Computed values

According to DFT-LDA, Ba<sub>2</sub>MgSeO<sub>6</sub> (space group Fm-3m) has a bulk modulus of 141 GPa.
According to vdW-DF3-opt2, Sc<sub>2</sub>YGaN<sub>4</sub> (space group C2/m) has a mean electron effective mass of 0.33 electron masses.